Formula	Space group	Method	Remark	Result
chromium arsenide (CrAs)	#194	r2SCAN meta-GGA	-	mean net atomic charge of Cr from Bader analysis 0.98 e; mean net atomic charge of As from Bader analysis -0.98 e
calcium lanthanum selenide (CaLa2Se3)	#164	r2SCAN+rVV10	metallic, and in good metals electrons carry most of the heat	r²SCAN Wiedemann-Franz electronic thermal conductivity κel at 300 K 15 W/(m K); ratio of bulk modulus to shear modulus 1.82; longitudinal acoustic velocity 4.50 km/s; transverse elastic wave velocity vt 2.53 km/s; mean sound speed 2.82 km/s; θD 278 K; minimum lattice contribution to the thermal conductivity 0.59 W/(m K)
Cu3Ni3Te8	R-3m	r2SCAN meta-GGA	-	computed energy gap 0.0 eV
leningradite Cl2Cu3O8PbV2	-	r2SCAN+U	-	number of electrons in occupied 3d states per V atom 2.9; occupied V 3d band centre relative to the VBM -3.67 eV; number of electrons in occupied 2p states per O atom 4.9; occupied O 2p band centre relative to the VBM -2.98 eV; number of electrons in occupied 3p states per Cl atom 5.6; occupied Cl 3p band centre relative to the VBM -1.37 eV
O6PdSb2	#162	HSE06 hybrid DFT	-	computed smallest direct gap 3.18 eV
BrCl3K	#1	r2SCAN+rVV10	-	electron effective mass along [110] 0.46 mₑ
sodium magnesium vanadium oxide (NaMg4V3O12)	#122	r2SCAN meta-GGA	-	mean Na Bader volume 7.8 Å³; mean Mg Bader volume 4.7 Å³; mean V Bader volume 7.3 Å³; mean O Bader volume 14.8 Å³
Ca3Ga4Al4	Immm	r2SCAN meta-GGA	-	Vzz at the Al nucleus -1.35 ×10²¹ V/m²; quadrupole asymmetry parameter for aluminum 0.93; size of the Al NMR quadrupolar coupling CQ 4.77 MHz; highest ν_NQR(Al) 1.28 MHz
strontium rhodium germanide (SrRh3Ge2)	#74	r2SCAN meta-GGA	-	density of electronic states at εF 0.35 per eV per atom
vanadium manganese iron silicide (VMnFeSi)	#216	r2SCAN meta-GGA	-	mean net atomic charge of V from Bader analysis 1.03 e; mean net atomic charge of Mn from Bader analysis -0.26 e; mean net atomic charge of Fe from Bader analysis -0.54 e; mean net atomic charge of Si from Bader analysis -0.22 e
NbMo4	C2/m	r2SCAN meta-GGA	-	elastic modulus c46 -32.2 GPa
A15 SbV3	#223	r2SCAN meta-GGA	-	Im ε_inter at ħω = 3 eV 18; Im ε_inter at ħω = 5 eV 7.0